{"formula": "orthorhombic Mg3SSeTe", "sg": "Imm2", "xc": "BLYP+D3(BJ)", "atomic volume [Å3/atom]": 26.5}
{"formula": "rhombohedral Sb6WO12", "sg": "R-3", "xc": "HSE", "atomic volume [Å3/atom]": 17.0}
{"formula": "K2CeAg2S4", "sg": "C2/m", "xc": "GGA-PBEsol", "atomic volume [Å3/atom]": 23.6}
{"formula": "tetragonal TaMnRu6", "sg": "P4/mmm", "xc": "MACE-MPA-0 (machine-learned potential)", "atomic volume [Å3/atom]": 14.4}
{"formula": "TiSn3S8", "sg": "R-3m", "case": "-1% biaxial strain in the (11-20) plane", "xc": "MACE-MPA-0 (machine-learned potential)", "atomic volume [Å3/atom]": 22.6}
{"formula": "rhombohedral Ga4Al3N7", "sg": "R3m", "xc": "GGA-PBEsol", "atomic volume [Å3/atom]": 8.9}
{"formula": "rhombohedral N", "sg": "R-3c", "case": "P = 1 GPa", "xc": "rev-vdW-DF2", "remark": "doubtful: the pseudopotential, basis or grid may have caused an error", "atomic volume [Å3/atom]": 17.4}
{"formula": "tetragonal K3CuS2", "sg": "I41/amd", "xc": "r²SCAN", "atomic volume [Å3/atom]": 28.6}